Computed values

clean GaN(101̄0) but for one Si atom in the closest like top site not directly bonded to the site, reaction H* + H* → H2(g) (recombinative desorption) at two bonded surface atoms (Ga-H and N-H), cell cross-section 1.32 nm² parallel to the surface; r2SCAN+rVV10; H-H distance at the transition state (a bond that the reaction forms) 0.94 Å; Ga-H distance at the transition state (a bond that the reaction breaks) 1.86 Å; N-H distance at the transition state (a bond that the reaction breaks) 1.55 Å; lower bound on the transition state's imaginary frequency 1197 cm-1